DFT results

Task: estimate the r2SCAN on HSE06 geometries result for the V_O-La_Al complex in alpha-Al₂O₃ (charge -1, spin 1/2, about C1 symmetry, nucleus: Al with 5 O at 1.87 to 2.06 Å, 2.96 Å from the atom with the most spin).
Answer: ²⁷Al quadrupolar coupling constant -9.30 MHz and site spin magnetisation (Voronoi-cell integration) 0.003 electrons

Q: What does PBEsol on HSE06 geometries give for the Y_Al-Mg_Al complex in 2H-AlN (charge +1, spin 1, about C1 symmetry, nucleus: Al with 4 N at 1.86 to 1.90 Å, 3.31 Å from the atom with the most spin)?
A: The ²⁷Al quadrupolar coupling constant is 3.35 MHz and the site spin magnetisation (Voronoi-cell integration) is -0.002 electrons.